MoFe14Al (space group Cmmm) | DFT-r2SCAN | net magnetization 2.2 μB per atom
rhombohedral CsIF6 (space group R-3, rhombohedral) | DFT-r2SCAN | cell volume per atom 19 Å^3/atom